Calculated properties

interstitial Ti inside the layer in free-standing monolayer 2H-MoTe2; dielectric-dependent range-separated hybrid r²SCAN (remark: the defect holds the carrier little better than the perfect sheet does; such values missed their lab check); transition level ε(-/2-) measured from the VBM 1.99 eV; transition level ε(-/2-) measured down from the CBM -0.09 eV; ε(-1/-2) − E_vac -3.41 eV
B-Ta2O5 (C2/c), interstitial Au; DD-RSH-CAM (remark: a lower state may be missing; spin-orbit coupling matters here, and is left out; less sure for a partly filled d or f shell; this method missed its lab check); transition level ε(3+/+) measured from the VBM 2.33 eV; transition level ε(3+/+) measured down from the CBM 3.32 eV
4H-SiC (P63mc), interstitial Ir, net spin 1 μB at charge +2 and 0 μB at charge +1, in a metastable form at charge +2; HISS (remark: one charge is never the lowest (negative U); this method missed its lab check); transition level ε(2+/+) measured from the VBM 0.53 eV; transition level ε(2+/+) measured down from the CBM 3.15 eV
beta-gallium sesquioxide (C2/m), gallium vacancy adjacent to a germanium dopant on a gallium site, most stable geometry for each charge state; HSE06 (remark: its two charges lie on unlike sites or axes; not checked against measurements); transition level ε(0/2-) measured from the VBM 1.58 eV; linear pressure coefficient of ε(0/-2) − E_VBM 20 meV/GPa; pressure coefficient of the depth of the (0/-2) charge transition level below the conduction band edge 26 meV/GPa
Mo-site Na in free-standing 2H-MoS2 single layer; r²SCAN+rVV10 + spin-orbit coupling (remark: such values missed their lab check); transition level ε(-/2-) measured from the VBM 1.94 eV; transition level ε(-/2-) measured down from the CBM -0.21 eV; ε(-1/-2) − E_vac -4.19 eV
α-quartz silicon(IV) oxide, hydrogen interstitial adjacent to a carbon dopant on a silicon site, most stable geometry for each charge state; DD-r²SCAN (remark: not checked against measurements); transition level ε(+/-) measured from the VBM 6.72 eV; linear pressure coefficient of ε(+1/-1) − E_VBM 46 meV/GPa; pressure coefficient of the depth of the (+1/-1) charge transition level below the conduction band edge 83 meV/GPa
monoclinic hafnium(IV) oxide (P21/c), rhodium interstitial, M_tot = 1 μ_B at q = +4, M_tot = 0 μ_B at q = +3; DD-r²SCAN (remark: an unsure charge correction; the host itself traps this carrier about as well); transition level ε(4+/3+) measured from the VBM 0.58 eV; transition level ε(4+/3+) measured down from the CBM 6.00 eV
C on N's site in free-standing monolayer h-BN; r²SCAN+rVV10 (remark: the carrier is lower when delocalised; such values missed their lab check); transition level ε(+/0) measured from the VBM -0.65 eV; ε(+1/0) − E_vac -6.69 eV
β-trisilicon tetranitride, nitrogen vacancy adjacent to an oxygen dopant on a nitrogen site, most stable geometry for each charge state; DD-r²SCAN (remark: the pair may not be bound; its two charges lie on unlike sites or axes; not checked against measurements); transition level ε(2+/0) measured from the VBM 2.59 eV; linear pressure coefficient of ε(+2/0) − E_VBM 5 meV/GPa; pressure coefficient of the depth of the (+2/0) charge transition level below the conduction band edge 9 meV/GPa
bromellite (beryllium monoxide), arsenic dopant on a beryllium site; r²SCAN with HSE06 band edges (remark: an unsure finite-size correction; the host's gap may be too narrow); transition level ε(-/3-) measured from the VBM 7.32 eV; transition level ε(-/3-) measured down from the CBM 2.25 eV; transition level ε(3-/5-) measured from the VBM 8.85 eV; transition level ε(3-/5-) measured down from the CBM 0.71 eV
diamond cubic Si (Fd-3m), Se on Si's site next to interstitial O, net spin 1 μB at charge +1 and 0 μB at charge 0; HSE06; transition level ε(+/0) measured from the VBM 0.96 eV; transition level ε(+/0) measured down from the CBM 0.18 eV
bixbyite dysprosium sesquioxide, aluminum interstitial; HSE06 (remark: a lower state may be missing; the host's gap may be too narrow; this method missed its lab check; 4f levels left out); transition level ε(0/-) measured from the VBM 5.18 eV; transition level ε(0/-) measured down from the CBM 0.29 eV